| Crystal | System | Theory | Remark | Result |
|---|---|---|---|---|
| indium zinc oxide (amorphous, 2 In per 1 Zn) | H on metal at interstitial H (charge -1) | LAK on r2SCAN geometries | such values missed their lab check, which had only other elements; a learned potential made the glass; some sites aren't minima in HSE06; most sites probably have a lower form | mean abs(C_Q) for ²H over 8 sites 0.056 MHz; unsigned quadrupolar coupling C_Q of the ²H nucleus, lowest value among 8 sites 0.035 MHz; largest absolute ²H quadrupole coupling constant C_Q among 8 sites 0.087 MHz; 1σ scatter of absolute ²H C_Q values over 8 sites 0.018 MHz; size of the quadrupole coupling C_Q of ²H (mean over the 4 sites where it's bonded to 2 In) 0.051 MHz; size of the quadrupole coupling C_Q of ²H (mean over the 3 sites where it's bonded to 1 In and 1 Zn) 0.063 MHz |
| amorphous oxide with a metal composition of In:Ga:Zn = 2:2:1 | hydroxyl's H at interstitial H (charge +1) | DFT (r2SCAN) | such values missed their lab check, which had only other elements; a learned potential made the glass; some sites include a lasting rearrangement of the glass | mean abs(C_Q) for ²H over 32 sites 0.232 MHz; unsigned quadrupolar coupling C_Q of the ²H nucleus, lowest value among 32 sites 0.125 MHz; largest absolute ²H quadrupole coupling constant C_Q among 32 sites 0.298 MHz; 1σ scatter of absolute ²H C_Q values over 32 sites 0.042 MHz; size of the quadrupole coupling C_Q of ²H (mean over the 3 sites where its O is bonded to 2 Ga) 0.206 MHz; ²H nuclear quadrupole coupling constant C_Q for H on O coordinated to 1 Ga and 1 Zn (mean absolute value, 3 sites) 0.259 MHz |
| indium zinc oxide (amorphous, 1 In per 5 Zn) | H on metal at interstitial H (charge -1) | LAK on r2SCAN geometries | such values missed their lab check, which had only other elements; a learned potential made the glass; most sites probably have a lower form | mean abs(C_Q) for ²H over 8 sites 0.059 MHz; unsigned quadrupolar coupling C_Q of the ²H nucleus, lowest value among 8 sites 0.048 MHz; largest absolute ²H quadrupole coupling constant C_Q among 8 sites 0.079 MHz; 1σ scatter of absolute ²H C_Q values over 8 sites 0.011 MHz |
| amorphous InGaZnO4 of low density (4.75 g/cm³) | hydroxyl's H at an O vacancy holding two H (charge +2) | DFT (r2SCAN) | such values missed their lab check, which had only other elements; a learned potential made the glass; some sites include a lasting rearrangement of the glass | mean abs(C_Q) for ²H over 8 sites 0.276 MHz; unsigned quadrupolar coupling C_Q of the ²H nucleus, lowest value among 8 sites 0.186 MHz; largest absolute ²H quadrupole coupling constant C_Q among 8 sites 0.306 MHz; 1σ scatter of absolute ²H C_Q values over 8 sites 0.040 MHz |
| gallium zinc oxide (amorphous, 1 Ga per 5 Zn) | hydroxyl's H at interstitial H (charge -1; with two electrons trapped on metals) | DFT (r2SCAN) | such values missed their lab check, which had only other elements; a learned potential made the glass; some sites may ionize in a larger cell; most sites include a lasting rearrangement of the glass; most sites are probably less stable than at charge +1 | mean abs(C_Q) for ²H over 8 sites 0.237 MHz; unsigned quadrupolar coupling C_Q of the ²H nucleus, lowest value among 8 sites 0.158 MHz; largest absolute ²H quadrupole coupling constant C_Q among 8 sites 0.287 MHz; 1σ scatter of absolute ²H C_Q values over 8 sites 0.041 MHz |
| amorphous oxide with a metal composition of In:Ga:Zn = 5:1:6 | hydroxyl's H at interstitial H (charge -1; with two electrons trapped on metals) | LAK on r2SCAN geometries | such values missed their lab check, which had only other elements; a learned potential made the glass; most sites may ionize in a larger cell; some sites aren't minima in HSE06; most sites include a lasting rearrangement of the glass; most sites are probably less stable than at charge +1 | ²H nuclear quadrupole coupling constant C_Q for H on O coordinated to 1 In and 2 Zn (mean absolute value, 4 sites) 0.239 MHz |
| indium gallium oxide (amorphous, 2 In per 1 Ga) | hydroxyl's H at interstitial H (charge +1) | DFT (r2SCAN) | such values missed their lab check, which had only other elements; a learned potential made the glass; some sites include a lasting rearrangement of the glass | mean abs(C_Q) for ²H over 8 sites 0.214 MHz; unsigned quadrupolar coupling C_Q of the ²H nucleus, lowest value among 8 sites 0.156 MHz; largest absolute ²H quadrupole coupling constant C_Q among 8 sites 0.274 MHz; 1σ scatter of absolute ²H C_Q values over 8 sites 0.044 MHz; size of the quadrupole coupling C_Q of ²H (mean over the 3 sites where its O is bonded to 3 In) 0.215 MHz; ²H nuclear quadrupole coupling constant C_Q for H on O coordinated to 1 In and 2 Ga (mean absolute value, 3 sites) 0.211 MHz |
| amorphous In-Ga-Zn oxide (In:Ga:Zn = 1:3:6) | H on metal at interstitial H (charge -1) | DFT (r2SCAN) | such values missed their lab check, which had only other elements; a learned potential made the glass; some sites include a lasting rearrangement of the glass; most sites probably have a lower form | mean abs(C_Q) for ²H over 16 sites 0.065 MHz; unsigned quadrupolar coupling C_Q of the ²H nucleus, lowest value among 16 sites 0.047 MHz; largest absolute ²H quadrupole coupling constant C_Q among 16 sites 0.077 MHz; 1σ scatter of absolute ²H C_Q values over 16 sites 0.011 MHz; size of the quadrupole coupling C_Q of ²H (mean over the 4 sites where it's bonded to 1 Ga and 1 Zn) 0.063 MHz; size of the quadrupole coupling C_Q of ²H (mean over the 6 sites where it's bonded to 2 Zn) 0.059 MHz |
| gallium zinc oxide (amorphous, 2 Ga per 1 Zn) | hydroxyl's H at interstitial H (charge -1; with two electrons trapped on metals) | HSE06 on r2SCAN geometries | such values missed their lab check, which had only other elements; a learned potential made the glass; most sites include a lasting rearrangement of the glass; most sites are probably less stable than at charge +1 | mean abs(C_Q) for ²H over 6 sites 0.221 MHz; unsigned quadrupolar coupling C_Q of the ²H nucleus, lowest value among 6 sites 0.168 MHz; largest absolute ²H quadrupole coupling constant C_Q among 6 sites 0.298 MHz; 1σ scatter of absolute ²H C_Q values over 6 sites 0.047 MHz |